Within hybrid DFT (HSE06), an N vacancy close to the interface between SiO$_2$ and the underlying Si$_3$N$_4$ (a-Si$_3$N$_4$ side, 5.0 Å from interface 2, site with 3 Si nearest neighbors) (remark: one site in one model; one charge is only metastable; the glass itself may hold the carrier; not converged with the cell's size; this method missed its lab check) is found to have a vertical level above valence band of amorphous Si3N4 (charge -2 to -3) of 5.18 eV, a relaxation energy after the vertical transition (charge -2 to -3) of 0.54 eV, a vertical level above valence band of amorphous Si3N4 (charge -3 to -2) of 3.78 eV, a relaxation energy after the vertical transition (charge -3 to -2) of 0.87 eV and a mass-weighted displacement ΔQ between the charge states (-2/-3) of 3.1 amu^½ Å.